{"formula": "InGaB2As4", "sg": "No. 8", "case": "at 10 GPa", "xc": "PBEsol", "computed band gap [eV]": 0.00}
{"formula": "Ni3N", "sg": "No. 182", "case": "(10-10) biaxial strain, ε = +2%", "xc": "HISS", "computed band gap [eV]": 0.00}
{"formula": "La8AsP3Sb4", "sg": "I4/mmm", "xc": "HSE06", "computed band gap [eV]": 0.00}
{"formula": "ScIn3Se4Te2", "sg": "Cm", "xc": "HSE06+D3(BJ)", "computed band gap [eV]": 0.51}
{"formula": "NbTe4", "sg": "No. 124", "case": "+2.25% axial strain along [001] at fixed cross-section", "xc": "PBEsol", "computed band gap [eV]": 0.00, "observed": "unstrained NbTe4 (P4/mcc): band gap = 0 eV (metallic, no gap)"}
{"formula": "Sr2Ag2PSb", "sg": "P-6m2", "case": "at 2 GPa", "xc": "HSE06", "computed band gap [eV]": 0.41}
{"formula": "Sc3Ti5N8", "sg": "No. 166", "xc": "r2SCAN", "computed band gap [eV]": 0.00}
{"formula": "Ru7Al", "sg": "No. 139", "xc": "r2SCAN", "computed band gap [eV]": 0.00}
{"formula": "Pt2CoAl3", "sg": "No. 123", "xc": "HSE06", "computed band gap [eV]": 0.00}
{"formula": "Li6MoO6", "sg": "No. 148", "xc": "LDA", "computed band gap [eV]": 2.68}
{"formula": "BeZn5S4Te2", "sg": "No. 146", "xc": "WC", "computed band gap [eV]": 1.12}
{"formula": "C11H7AuIN", "sg": "No. 2", "xc": "LDA", "computed band gap [eV]": 2.45}
{"formula": "Ag4HgGe2S7", "sg": "No. 9", "xc": "GW (G₀W₀@r2SCAN)", "computed band gap [eV]": 1.54}
{"formula": "InScN2", "sg": "No. 164", "case": "fixed GaScN2 cell", "xc": "HSE06", "computed band gap [eV]": 2.80}
{"formula": "Cd2Bi2O7", "sg": "No. 12", "xc": "HSE06", "computed band gap [eV]": 1.10}
{"formula": "Rb2CdGeSe4", "sg": "No. 82", "case": "[100], [001] shear strain component = +4.5%", "xc": "r2SCAN0", "computed band gap [eV]": 3.37}